Relaxed structures from a DFT study of Ta on Si's site at the C core of the basal 90° Shockley partial in SiC (P63mc)

They can include metastable forms and reference structures, such as a clean host or a free molecule. Learned potentials proposed many of the starting structures, and made any amorphous part.

The defect in the dipole's cell (C448Si447Ta, net moment 1 μB), relaxed in r2SCAN:
896
Lattice="19.5527 -20.1928 -1.5565 17.7566 20.1928 1.5522 0 0 12.3107" pbc="T T T"
C 8.889 -5.502 -0.064
C 17.574 -17.965 -0.014
Si 19.363 -17.341 -0.009
C 19.451 -15.448 -0.011
Si 15.938 -14.794 -0.012
Si 21.239 -14.823 -0.012
C 15.969 -12.904 -0.012
C 21.281 -12.92 -0.014
Si 14.206 -12.273 -0.012
Si 19.511 -12.287 -0.013
Si 24.85 -12.308 -0.02
C 14.204 -10.4 -0.013
C 19.52 -10.395 -0.012
C 24.864 -10.397 -0.014
Si 12.429 -9.789 -0.014
Si 17.742 -9.765 -0.011
Si 23.083 -9.755 -0.012
Si 28.433 -9.759 -0.016
C 12.412 -7.915 -0.019
C 17.721 -7.872 -0.01
C 23.076 -7.844 -0.009
C 28.442 -7.83 -0.009
Si 8.883 -7.352 -0.036
Si 14.171 -7.281 -0.013
Si 19.49 -7.241 -0.009
Si 24.858 -7.197 -0.008
Si 30.234 -7.205 -0.017
C 14.131 -5.404 -0.009
C 19.438 -5.351 -0.007
C 24.83 -5.285 -0.003
C 30.26 -5.288 -0.021
Si 10.644 -4.883 -0.022
Si 5.404 -4.817 -0.02
Si 15.878 -4.751 -0.006
Si 21.203 -4.706 -0.008
Si 32.08 -4.689 -0.012
Si 26.619 -4.618 0.031
C 10.651 -3.048 -0.013
C 5.481 -2.933 -0.016
C 15.781 -2.862 0.002
C 21.09 -2.811 -0.011
C 32.161 -2.783 -0.017
Si 13.999 -2.263 0.006
Si 3.78 -2.242 0.011
Si 19.271 -2.198 -0.005
Si 24.644 -2.116 0.012
Si 30.374 -2.107 -0.029
C 13.811 -0.382 0.034
C 19.065 -0.313 -0.002
C 36.005 -0.304 -0.006
C 26.565 -2.683 0.091
C 4.037 -0.349 0.072
Si 5.907 0.236 0.122
Si 12.032 0.202 0.113
Si 27.172 0.538 0.371
Si 9.404 0.201 1.196
C 8.069 -3.027 1.361
Si 25.082 0.535 1.404
C 8.98 2.095 1.389
C 20.222 -17.979 1.533
Si 22.028 -17.361 1.537
C 22.114 -15.465 1.529
C 16.804 -15.431 1.526
Si 18.581 -14.807 1.526
Si 23.915 -14.849 1.521
C 13.326 -12.881 1.528
C 18.621 -12.911 1.526
C 23.95 -12.937 1.521
Si 16.855 -12.28 1.526
Si 22.176 -12.294 1.525
C 11.549 -10.409 1.526
C 16.859 -10.397 1.526
C 22.19 -10.393 1.527
C 27.54 -10.407 1.522
Si 9.773 -9.806 1.523
Si 15.084 -9.775 1.526
Si 20.408 -9.761 1.528
Si 25.76 -9.754 1.525
C 9.764 -7.942 1.51
C 15.063 -7.892 1.525
C 20.391 -7.861 1.53
C 25.762 -7.831 1.529
Si 11.529 -7.323 1.525
Si 16.825 -7.257 1.529
Si 22.167 -7.225 1.53
Si 27.549 -7.187 1.535
C 6.255 -5.457 1.515
C 11.507 -5.462 1.528
C 16.774 -5.372 1.533
C 22.12 -5.331 1.532
C 27.557 -5.267 1.547
Si 8.027 -4.877 1.456
Si 13.242 -4.788 1.53
Si 18.529 -4.727 1.532
Si 23.893 -4.676 1.534
Si 29.384 -4.655 1.533
C 2.882 -2.873 1.542
C 13.168 -2.899 1.543
C 18.418 -2.834 1.535
C 23.778 -2.781 1.536
C 29.454 -2.758 1.533
Si 6.368 -2.36 1.524
Si 11.393 -2.319 1.531
Si 16.617 -2.219 1.543
Si 21.942 -2.175 1.533
Si 33.114 -2.173 1.527
C 21.699 -0.293 1.531
C 33.357 -0.28 1.5
Si 19.902 0.328 1.541
Si 35.156 0.337 1.524
Si 29.925 0.395 1.524
C 19.735 2.221 1.543
Si 10.777 2.766 1.532
Si 21.477 2.866 1.541
Si 31.856 2.895 1.543
C 5.241 4.698 1.536
C 10.697 4.664 1.532
C 16.08 4.715 1.544
C 21.402 4.75 1.545
C 31.92 4.781 1.542
Si 7.051 5.311 1.508
Si 12.478 5.318 1.538
Si 17.847 5.358 1.543
Si 28.428 5.459 1.548
C 7.073 7.232 1.528
C 12.445 7.229 1.54
C 17.803 7.253 1.543
C 23.122 7.284 1.547
C 28.427 7.324 1.542
Si 10.654 7.86 1.539
Si 16.017 7.871 1.543
Si 21.345 7.888 1.544
Si 26.652 7.917 1.548
C 10.659 9.777 1.543
C 16.009 9.766 1.544
C 21.33 9.766 1.542
C 26.645 9.778 1.538
Si 14.23 10.403 1.544
Si 19.559 10.396 1.543
Si 24.868 10.384 1.54
C 14.251 12.31 1.547
C 19.571 12.286 1.544
C 24.866 12.252 1.534
Si 16.04 12.93 1.546
Si 21.346 12.897 1.542
C 16.094 14.824 1.549
C 21.385 14.778 1.543
Si 17.889 15.449 1.549
Si 27.661 -2.092 1.608
C 11.148 -0.438 1.603
C 1.335 -0.318 1.551
C 16.407 -0.334 1.561
Si 3.139 0.302 1.569
Si 14.592 0.284 1.59
C 3.335 2.194 1.554
C 14.431 2.177 1.571
C 30.082 2.289 1.558
C 24.915 2.387 1.551
Si 5.157 2.798 1.551
Si 16.185 2.824 1.556
Si 26.665 2.992 1.602
C 26.667 4.848 1.573
Si 23.152 5.405 1.551
C 18 17.345 1.555
Si 16.252 17.994 1.552
C 28.156 -0.239 1.738
C 6.737 -0.524 1.755
C 8.272 -0.524 2.467
Si 8.805 -2.357 2.904
Si 8.882 -7.341 3.045
C 8.876 -5.481 3.019
Si 24.685 -2.12 3.045
C 24.415 -0.237 3.001
C 30.818 -0.248 3.015
Si 22.56 0.36 3.049
Si 7.941 2.725 2.968
C 7.955 4.645 3.024
C 17.567 -17.964 3.065
Si 19.357 -17.34 3.067
C 19.447 -15.447 3.066
Si 15.948 -14.781 3.066
Si 21.236 -14.82 3.064
C 15.976 -12.896 3.066
C 21.279 -12.919 3.063
Si 14.208 -12.276 3.068
Si 19.509 -12.286 3.065
Si 24.853 -12.31 3.057
C 14.206 -10.403 3.066
C 19.519 -10.395 3.067
C 24.866 -10.398 3.063
Si 12.432 -9.794 3.064
Si 17.741 -9.766 3.067
Si 23.084 -9.756 3.065
Si 28.433 -9.759 3.064
C 12.418 -7.925 3.059
C 17.72 -7.874 3.068
C 23.076 -7.845 3.068
C 28.442 -7.83 3.074
Si 14.173 -7.283 3.063
Si 19.489 -7.242 3.069
Si 24.859 -7.199 3.068
Si 30.235 -7.205 3.075
C 14.134 -5.407 3.065
C 19.436 -5.352 3.071
C 24.832 -5.289 3.069
C 30.262 -5.288 3.084
Si 5.407 -4.819 3.064
Si 10.616 -4.834 3.051
Si 15.875 -4.747 3.071
Si 21.201 -4.708 3.07
Si 32.086 -4.697 3.074
Si 26.622 -4.62 3.076
C 5.492 -2.941 3.072
C 10.571 -2.942 3.059
C 15.773 -2.853 3.078
C 21.084 -2.816 3.071
C 32.181 -2.802 3.078
C 26.573 -2.688 3.079
Si 3.78 -2.249 3.079
Si 13.981 -2.248 3.086
Si 19.268 -2.2 3.075
Si 30.411 -2.111 3.07
C 13.705 -0.366 3.141
C 3.967 -0.35 3.108
C 19.055 -0.316 3.075
C 35.995 -0.302 3.075
Si 5.761 0.24 3.144
Si 0.496 0.321 3.093
Si 17.259 0.311 3.089
Si 32.56 0.361 3.052
C 6.064 2.132 3.063
C 11.669 2.117 3.104
C 17.092 2.204 3.09
C 22.362 2.247 3.081
C 32.707 2.256 3.076
C 27.528 2.378 3.148
Si 13.468 2.78 3.093
Si 18.841 2.844 3.083
Si 24.076 2.93 3.101
Si 34.48 2.872 3.075
Si 29.277 3 3.093
C 13.384 4.679 3.08
C 18.75 4.732 3.082
C 24.035 4.802 3.101
C 29.301 4.852 3.082
Si 9.762 5.282 3.065
Si 15.165 5.335 3.082
Si 20.508 5.375 3.083
Si 25.786 5.446 3.107
Si 31.07 5.438 3.081
C 9.758 7.21 3.076
C 15.125 7.239 3.082
C 20.467 7.264 3.083
C 25.772 7.312 3.091
Si 7.977 7.864 3.069
Si 13.335 7.861 3.081
Si 18.687 7.879 3.082
Si 23.996 7.905 3.085
Si 29.311 7.92 3.082
C 13.333 9.768 3.083
C 18.674 9.766 3.082
C 23.984 9.771 3.079
Si 11.554 10.421 3.082
Si 16.9 10.4 3.083
Si 22.212 10.391 3.081
C 11.569 12.345 3.085
C 16.918 12.298 3.084
C 22.217 12.27 3.08
Si 18.699 12.918 3.084
Si 23.99 12.867 3.073
Si 13.366 12.952 3.084
C 18.751 14.807 3.086
C 13.41 14.852 3.085
Si 20.535 15.426 3.084
Si 15.22 15.467 3.087
C 15.325 17.366 3.088
Si 18.905 17.978 3.095
Si 11.821 0.216 3.193
Si 27.876 0.565 3.443
Si 8.336 0.213 4.292
C 8.054 -3.007 4.495
Si 29.969 0.541 4.472
C 8.795 2.082 4.499
C 20.219 -17.978 4.603
Si 22.023 -17.358 4.604
C 22.113 -15.463 4.6
C 16.802 -15.433 4.605
Si 18.58 -14.808 4.606
Si 23.913 -14.847 4.593
C 13.323 -12.888 4.606
C 18.621 -12.912 4.605
C 23.95 -12.936 4.595
Si 16.856 -12.28 4.606
Si 22.176 -12.294 4.601
C 11.55 -10.409 4.603
C 16.859 -10.396 4.606
C 22.19 -10.393 4.604
C 27.538 -10.409 4.6
Si 9.774 -9.808 4.598
Si 15.084 -9.773 4.605
Si 20.408 -9.76 4.605
Si 25.76 -9.753 4.603
C 9.765 -7.945 4.583
C 15.062 -7.89 4.604
C 20.393 -7.86 4.607
C 25.761 -7.829 4.608
Si 11.528 -7.323 4.589
Si 16.824 -7.256 4.606
Si 22.17 -7.223 4.607
Si 27.544 -7.178 4.613
C 6.255 -5.463 4.596
C 11.507 -5.46 4.582
C 16.773 -5.371 4.609
C 22.127 -5.325 4.608
C 27.534 -5.243 4.625
Si 8.018 -4.868 4.555
Si 13.248 -4.798 4.604
Si 18.527 -4.726 4.61
Si 23.905 -4.669 4.607
Si 29.338 -4.604 4.609
C 2.886 -2.866 4.619
C 13.182 -2.918 4.614
C 18.414 -2.834 4.613
C 23.812 -2.766 4.599
C 29.336 -2.63 4.605
Si 11.414 -2.367 4.627
Si 6.372 -2.299 4.607
Si 16.614 -2.217 4.618
Si 21.954 -2.173 4.603
Si 33.125 -2.174 4.609
C 1.353 -0.317 4.639
C 16.412 -0.331 4.625
C 21.701 -0.293 4.58
C 33.356 -0.282 4.606
Si 14.602 0.286 4.642
Si 19.902 0.328 4.603
Si 35.153 0.338 4.616
Si 25.122 0.387 4.6
C 3.361 2.189 4.632
C 14.409 2.179 4.627
C 19.735 2.22 4.618
C 24.962 2.285 4.633
C 30.14 2.392 4.621
Si 10.687 2.685 4.604
Si 5.197 2.784 4.625
Si 16.174 2.824 4.623
Si 21.473 2.866 4.618
Si 31.89 2.938 4.617
C 10.658 4.62 4.61
C 5.253 4.689 4.613
C 16.08 4.714 4.62
C 21.4 4.752 4.621
C 26.665 4.835 4.649
C 31.94 4.81 4.618
Si 7.062 5.296 4.587
Si 12.458 5.295 4.616
Si 17.848 5.357 4.62
Si 23.146 5.418 4.627
Si 28.428 5.449 4.631
C 7.078 7.223 4.604
C 12.438 7.215 4.618
C 17.803 7.252 4.621
C 23.118 7.292 4.624
C 28.427 7.317 4.623
Si 10.654 7.855 4.615
Si 16.017 7.871 4.62
Si 21.343 7.891 4.622
Si 26.653 7.915 4.626
C 10.659 9.774 4.619
C 16.009 9.766 4.621
C 21.329 9.768 4.62
C 26.644 9.775 4.616
Si 14.231 10.405 4.621
Si 19.558 10.397 4.621
Si 24.869 10.385 4.617
C 14.251 12.312 4.623
C 19.571 12.287 4.622
C 24.867 12.254 4.612
Si 16.04 12.931 4.623
Si 21.346 12.897 4.62
C 16.093 14.825 4.625
C 21.386 14.778 4.621
Si 17.889 15.451 4.626
C 17.999 17.349 4.632
Si 16.249 17.995 4.629
Si 27.381 -2.064 4.674
C 6.589 -0.403 4.686
Si 3.173 0.298 4.664
Si 26.672 2.974 4.676
C 11.024 -0.537 4.839
C 26.897 -0.232 4.799
C 9.48 -0.555 5.514
Si 8.971 -2.387 5.969
C 17.574 -17.965 6.14
Si 19.363 -17.342 6.144
C 19.451 -15.448 6.144
Si 15.938 -14.794 6.144
Si 21.239 -14.823 6.142
C 15.969 -12.904 6.144
C 21.281 -12.92 6.141
Si 14.206 -12.274 6.143
Si 19.511 -12.287 6.143
Si 24.85 -12.309 6.134
C 14.204 -10.4 6.143
C 19.52 -10.395 6.144
C 24.864 -10.397 6.141
Si 12.429 -9.789 6.142
Si 17.742 -9.765 6.144
Si 23.083 -9.755 6.143
Si 28.432 -9.759 6.14
C 12.412 -7.915 6.137
C 17.721 -7.872 6.145
C 23.076 -7.844 6.146
C 28.442 -7.83 6.146
Si 8.882 -7.354 6.12
Si 14.171 -7.282 6.143
Si 19.49 -7.241 6.146
Si 24.858 -7.197 6.147
Si 30.234 -7.205 6.138
C 8.888 -5.505 6.091
C 14.13 -5.405 6.147
C 19.438 -5.351 6.148
C 30.26 -5.288 6.135
Si 10.643 -4.889 6.136
Si 5.405 -4.814 6.132
Si 15.875 -4.748 6.149
Si 21.203 -4.706 6.147
Si 32.08 -4.689 6.144
C 10.649 -3.059 6.146
C 5.485 -2.928 6.133
C 21.089 -2.811 6.144
C 32.161 -2.783 6.139
Si 19.271 -2.198 6.15
Si 30.374 -2.107 6.126
C 24.238 -0.261 6.104
C 36.005 -0.304 6.148
C 30.64 -0.216 6.079
Si 22.496 0.351 6.13
Si 32.493 0.372 6.124
C 11.693 2.12 6.141
Si 7.949 2.725 6.088
C 7.957 4.646 6.125
Si 9.761 5.285 6.143
Si 7.977 7.864 6.146
C 24.83 -5.285 6.152
Si 26.619 -4.618 6.186
C 15.775 -2.857 6.157
C 26.565 -2.684 6.247
Si 13.99 -2.254 6.16
Si 3.784 -2.239 6.164
Si 24.645 -2.116 6.168
C 13.788 -0.366 6.185
C 4.047 -0.346 6.224
C 19.065 -0.313 6.152
Si 11.992 0.227 6.227
Si 0.491 0.323 6.164
Si 17.253 0.311 6.165
C 6.091 2.141 6.18
C 17.087 2.204 6.159
C 22.353 2.246 6.153
C 32.695 2.257 6.155
C 27.517 2.355 6.227
Si 13.477 2.794 6.156
Si 18.84 2.842 6.157
Si 24.071 2.935 6.155
Si 29.269 2.948 6.176
Si 34.476 2.869 6.157
C 13.388 4.687 6.157
C 18.749 4.73 6.159
C 24.032 4.804 6.159
C 29.294 4.821 6.168
Si 15.167 5.338 6.157
Si 20.508 5.374 6.16
Si 25.786 5.444 6.181
Si 31.063 5.426 6.159
C 9.759 7.212 6.151
C 15.127 7.24 6.159
C 20.467 7.263 6.16
C 25.772 7.311 6.167
Si 13.336 7.86 6.157
Si 18.687 7.879 6.16
Si 23.996 7.904 6.163
Si 29.311 7.921 6.159
C 13.335 9.766 6.158
C 18.674 9.766 6.16
C 23.985 9.77 6.157
Si 11.556 10.416 6.158
Si 16.899 10.4 6.16
Si 22.212 10.39 6.158
C 11.574 12.333 6.162
C 16.918 12.298 6.162
C 22.217 12.27 6.157
Si 13.369 12.949 6.164
Si 18.699 12.918 6.161
Si 23.99 12.865 6.152
C 13.416 14.848 6.167
C 18.751 14.809 6.163
Si 20.536 15.429 6.162
Si 15.223 15.466 6.165
C 15.331 17.364 6.168
Si 18.908 17.98 6.173
Si 5.923 0.243 6.274
Si 27.172 0.538 6.526
Si 9.4 0.202 7.365
C 8.066 -3.03 7.515
Si 8.027 -4.879 7.611
Si 25.082 0.535 7.56
C 8.966 2.094 7.573
C 20.221 -17.981 7.686
Si 22.027 -17.363 7.687
C 22.114 -15.466 7.682
C 16.804 -15.432 7.682
Si 23.914 -14.851 7.674
Si 18.582 -14.807 7.681
C 13.326 -12.881 7.683
C 18.622 -12.911 7.681
C 23.951 -12.939 7.676
Si 16.856 -12.28 7.681
Si 22.177 -12.295 7.68
C 11.549 -10.409 7.682
C 16.859 -10.397 7.682
C 22.19 -10.394 7.682
C 27.536 -10.404 7.677
Si 9.773 -9.806 7.679
Si 15.084 -9.775 7.682
Si 20.408 -9.761 7.683
Si 25.758 -9.752 7.68
C 9.764 -7.941 7.666
C 15.063 -7.892 7.681
C 20.391 -7.862 7.685
C 25.761 -7.83 7.685
Si 11.529 -7.324 7.682
Si 16.825 -7.256 7.684
Si 22.167 -7.225 7.685
Si 27.548 -7.187 7.69
C 6.254 -5.458 7.669
C 11.508 -5.462 7.686
C 16.774 -5.371 7.687
C 22.12 -5.33 7.687
C 27.557 -5.267 7.702
Si 13.242 -4.787 7.685
Si 18.529 -4.726 7.687
Si 23.893 -4.675 7.689
Si 29.384 -4.655 7.688
C 2.881 -2.873 7.693
C 13.167 -2.897 7.698
C 18.417 -2.833 7.689
C 23.778 -2.781 7.691
C 29.454 -2.758 7.688
Si 6.364 -2.363 7.678
Si 11.393 -2.316 7.68
Si 16.616 -2.218 7.697
Si 21.942 -2.175 7.688
Si 33.114 -2.173 7.682
C 11.152 -0.431 7.744
C 1.334 -0.318 7.703
C 16.404 -0.332 7.713
C 21.699 -0.293 7.686
C 33.357 -0.28 7.655
Si 3.137 0.302 7.717
Si 14.588 0.286 7.734
Si 19.901 0.328 7.696
Si 35.156 0.337 7.678
Si 29.925 0.395 7.68
C 3.33 2.194 7.696
C 14.421 2.179 7.694
C 19.735 2.221 7.697
C 30.082 2.289 7.714
C 24.915 2.387 7.707
Si 5.151 2.798 7.684
Si 10.761 2.767 7.665
Si 16.179 2.824 7.695
Si 21.477 2.866 7.695
Si 31.856 2.895 7.699
C 5.24 4.699 7.686
C 10.693 4.664 7.683
C 16.079 4.715 7.697
C 21.402 4.75 7.7
C 26.668 4.848 7.729
C 31.92 4.781 7.698
Si 7.05 5.309 7.662
Si 12.476 5.318 7.696
Si 17.847 5.357 7.697
Si 23.152 5.405 7.706
Si 28.428 5.459 7.703
C 7.073 7.231 7.68
C 12.444 7.229 7.697
C 17.803 7.252 7.698
C 23.122 7.283 7.702
C 28.427 7.324 7.698
Si 10.654 7.86 7.692
Si 16.017 7.871 7.698
Si 21.345 7.888 7.699
Si 26.652 7.917 7.703
C 10.659 9.776 7.696
C 16.008 9.766 7.699
C 21.33 9.766 7.697
C 26.645 9.777 7.693
Si 14.23 10.403 7.699
Si 19.559 10.396 7.698
Si 24.868 10.383 7.695
C 14.251 12.31 7.701
C 19.571 12.287 7.699
C 24.866 12.25 7.69
Si 16.04 12.93 7.701
Si 21.346 12.898 7.697
C 16.094 14.824 7.704
C 21.387 14.78 7.697
Si 17.889 15.449 7.704
C 18 17.345 7.709
Si 16.252 17.994 7.706
Si 27.661 -2.092 7.763
Si 26.665 2.992 7.757
C 6.729 -0.527 7.908
C 28.156 -0.239 7.893
C 8.257 -0.531 8.626
Si 8.799 -2.36 9.059
Si 7.871 2.709 9.102
C 17.569 -17.964 9.22
Si 19.36 -17.341 9.223
C 19.449 -15.448 9.221
Si 15.948 -14.781 9.222
Si 21.237 -14.822 9.22
C 15.976 -12.896 9.222
C 21.28 -12.92 9.219
Si 14.208 -12.276 9.223
Si 19.51 -12.287 9.221
Si 24.853 -12.311 9.213
C 14.207 -10.403 9.222
C 19.519 -10.395 9.222
C 24.865 -10.398 9.219
Si 12.432 -9.793 9.22
Si 17.741 -9.766 9.222
Si 23.083 -9.756 9.221
Si 28.432 -9.758 9.22
C 12.418 -7.925 9.215
C 17.72 -7.874 9.223
C 23.076 -7.845 9.223
C 28.441 -7.829 9.229
Si 8.882 -7.339 9.2
Si 14.174 -7.282 9.219
Si 19.489 -7.242 9.224
Si 24.858 -7.198 9.224
Si 30.234 -7.205 9.231
C 8.877 -5.478 9.175
C 14.134 -5.405 9.22
C 19.436 -5.352 9.226
C 24.832 -5.288 9.225
C 30.262 -5.288 9.239
Si 5.404 -4.823 9.218
Si 10.616 -4.828 9.206
Si 15.877 -4.748 9.226
Si 21.201 -4.708 9.226
Si 32.087 -4.697 9.229
Si 26.622 -4.62 9.231
C 5.485 -2.947 9.223
C 10.571 -2.929 9.215
C 15.777 -2.856 9.234
C 21.084 -2.816 9.226
C 32.181 -2.802 9.234
C 26.573 -2.688 9.234
Si 3.774 -2.252 9.233
Si 13.988 -2.252 9.24
Si 19.268 -2.2 9.23
Si 24.685 -2.12 9.2
Si 30.411 -2.111 9.225
C 19.055 -0.316 9.228
C 35.994 -0.302 9.229
C 24.414 -0.237 9.156
C 30.818 -0.249 9.17
Si 0.495 0.32 9.247
Si 17.258 0.311 9.241
Si 22.559 0.36 9.205
Si 32.561 0.361 9.207
C 6.012 2.128 9.2
C 11.764 2.092 9.166
C 17.087 2.204 9.236
C 22.361 2.247 9.237
C 32.708 2.256 9.231
Si 13.503 2.791 9.23
Si 18.838 2.844 9.234
Si 34.482 2.871 9.231
Si 29.277 3 9.248
C 7.947 4.638 9.178
C 13.39 4.687 9.235
C 18.749 4.731 9.236
C 29.301 4.852 9.238
Si 9.76 5.295 9.213
Si 15.168 5.34 9.238
Si 20.507 5.375 9.238
Si 31.07 5.438 9.237
C 9.749 7.223 9.222
C 15.128 7.243 9.237
C 20.467 7.263 9.238
C 25.772 7.312 9.246
Si 7.974 7.869 9.222
Si 13.336 7.864 9.238
Si 18.687 7.879 9.237
Si 23.996 7.904 9.241
Si 29.311 7.92 9.237
C 13.333 9.77 9.238
C 18.674 9.766 9.237
C 23.984 9.771 9.235
Si 11.553 10.42 9.237
Si 16.9 10.4 9.238
Si 22.212 10.39 9.236
C 11.568 12.345 9.24
C 16.918 12.298 9.239
C 22.216 12.27 9.235
Si 18.698 12.918 9.239
Si 23.989 12.867 9.228
Si 13.366 12.952 9.239
C 18.75 14.807 9.241
C 13.41 14.852 9.24
Si 20.535 15.426 9.238
Si 15.22 15.467 9.242
C 15.325 17.366 9.243
Si 18.904 17.978 9.248
C 3.951 -0.354 9.26
C 13.722 -0.373 9.293
Si 5.736 0.233 9.291
Si 11.861 0.208 9.314
C 27.528 2.378 9.304
Si 24.076 2.93 9.257
C 24.035 4.802 9.256
Si 25.786 5.446 9.262
Si 27.876 0.565 9.598
Si 8.268 0.176 10.448
Si 29.969 0.541 10.628
C 9.766 -7.943 10.739
Si 11.528 -7.321 10.744
C 11.507 -5.456 10.737
Si 8.017 -4.868 10.711
C 8.048 -3.006 10.651
C 21.699 -0.293 10.735
C 8.571 2.012 10.653
Si 7.059 5.295 10.742
C 20.221 -17.979 10.762
Si 22.025 -17.359 10.766
C 22.114 -15.464 10.758
C 16.802 -15.434 10.761
Si 18.581 -14.809 10.761
Si 23.914 -14.849 10.751
C 13.323 -12.888 10.762
C 18.621 -12.912 10.76
C 23.951 -12.938 10.752
Si 16.856 -12.28 10.761
Si 22.176 -12.294 10.757
C 11.55 -10.409 10.758
C 16.859 -10.396 10.762
C 22.19 -10.394 10.759
C 27.535 -10.405 10.755
Si 9.774 -9.807 10.754
Si 15.084 -9.773 10.76
Si 20.409 -9.76 10.76
Si 25.759 -9.751 10.758
C 15.062 -7.89 10.759
C 20.393 -7.86 10.762
C 25.76 -7.828 10.763
Si 16.825 -7.256 10.762
Si 22.17 -7.222 10.762
Si 27.544 -7.178 10.768
C 6.254 -5.463 10.752
C 16.774 -5.372 10.764
C 22.127 -5.325 10.764
C 27.534 -5.243 10.781
Si 13.248 -4.795 10.759
Si 18.529 -4.727 10.765
Si 23.904 -4.668 10.762
Si 29.338 -4.604 10.764
C 2.884 -2.868 10.775
C 13.182 -2.912 10.769
C 18.416 -2.834 10.769
C 23.812 -2.766 10.754
C 29.337 -2.63 10.761
Si 6.356 -2.314 10.762
Si 11.415 -2.349 10.781
Si 16.618 -2.219 10.773
Si 21.954 -2.173 10.758
Si 33.125 -2.174 10.764
Si 27.381 -2.064 10.829
C 6.546 -0.429 10.839
C 1.349 -0.319 10.795
C 16.418 -0.333 10.78
C 33.357 -0.282 10.762
Si 3.165 0.295 10.82
Si 14.611 0.285 10.798
Si 19.9 0.328 10.758
Si 35.154 0.337 10.772
Si 25.122 0.387 10.756
C 3.349 2.186 10.788
C 14.424 2.179 10.781
C 19.73 2.22 10.772
C 24.962 2.285 10.788
C 30.141 2.392 10.777
Ta 10.594 2.551 10.813
Si 5.176 2.781 10.778
Si 16.183 2.825 10.777
Si 21.47 2.866 10.773
Si 31.89 2.938 10.772
Si 26.671 2.974 10.831
C 5.249 4.686 10.769
C 10.65 4.697 10.76
C 16.083 4.716 10.775
C 21.399 4.752 10.776
C 26.665 4.834 10.804
C 31.94 4.81 10.774
Si 12.457 5.301 10.77
Si 17.849 5.358 10.776
Si 23.145 5.417 10.782
Si 28.427 5.449 10.786
C 7.078 7.224 10.759
C 12.441 7.223 10.774
C 17.805 7.253 10.776
C 23.118 7.291 10.779
C 28.427 7.317 10.778
Si 10.65 7.853 10.771
Si 16.019 7.873 10.776
Si 21.342 7.891 10.777
Si 26.653 7.915 10.782
C 10.657 9.774 10.774
C 16.009 9.767 10.776
C 21.328 9.768 10.775
C 26.644 9.776 10.771
Si 14.231 10.406 10.776
Si 19.558 10.397 10.776
Si 24.869 10.385 10.772
C 14.251 12.313 10.778
C 19.57 12.286 10.777
C 24.867 12.256 10.767
Si 16.04 12.931 10.778
Si 21.344 12.896 10.775
C 16.093 14.825 10.78
C 21.384 14.776 10.776
Si 17.889 15.45 10.781
C 17.999 17.348 10.786
Si 16.248 17.994 10.784
C 11.028 -0.498 11.001
C 26.896 -0.232 10.955
C 9.467 -0.545 11.662
Si 8.969 -2.385 12.123
C 30.64 -0.216 12.234
C 24.237 -0.261 12.259
Si 0.491 0.322 12.322
Si 17.253 0.311 12.323
Si 22.495 0.351 12.285
Si 32.494 0.372 12.28
C 6.052 2.136 12.35
C 17.085 2.204 12.321
C 22.352 2.246 12.308
C 32.696 2.257 12.31
Si 7.886 2.719 12.26
Si 13.528 2.797 12.336
Si 18.838 2.842 12.315
Si 24.07 2.935 12.31
Si 29.269 2.948 12.331
Si 34.477 2.868 12.313
C 7.949 4.644 12.283
C 13.395 4.691 12.312
C 18.749 4.73 12.315
C 24.032 4.804 12.314
C 29.294 4.821 12.324
Si 9.76 5.295 12.303
Si 15.171 5.343 12.313
Si 20.508 5.374 12.316
Si 25.785 5.444 12.336
Si 31.063 5.426 12.315
C 9.75 7.226 12.317
C 15.129 7.244 12.314
C 20.467 7.263 12.316
C 25.771 7.311 12.322
Si 7.974 7.869 12.304
Si 13.338 7.863 12.311
Si 18.687 7.879 12.316
Si 23.996 7.904 12.318
Si 29.311 7.921 12.315
C 13.335 9.768 12.314
C 18.673 9.766 12.315
C 23.985 9.771 12.312
Si 11.556 10.416 12.314
Si 16.899 10.4 12.316
Si 22.212 10.39 12.314
C 11.574 12.333 12.318
C 16.918 12.298 12.317
C 22.216 12.269 12.313
Si 13.369 12.949 12.319
Si 18.698 12.918 12.316
Si 23.99 12.865 12.307
C 13.416 14.848 12.322
C 18.75 14.808 12.319
Si 20.535 15.428 12.318
Si 15.223 15.466 12.321
C 15.332 17.364 12.324
Si 18.906 17.978 12.329
C 11.824 2.069 12.425
C 27.516 2.355 12.382
